Calculated properties

Formula, Symmetry, Case, Functional, Electronic density of states near the Fermi level (within about 0.4 eV) [states/eV per atom]
AuCu₂In, I-4m2, "v_Au[0], supercell size: 36 atoms", PBEsol, 0.305